Computed values

## C<sub>15</sub>H<sub>16</sub>O<sub>4</sub> (space group P2<sub>1</sub>, no. 4)
r²SCAN+rVV10 results
calculated band gap: 3.4 eV

## HgCaLi (space group Cmcm, no. 63)
r²SCAN results
reflectance (450 nm): 75 %
reflectance (550 nm): 75 %
reflectance (633 nm): 75 %
reflectance (650 nm): 74 %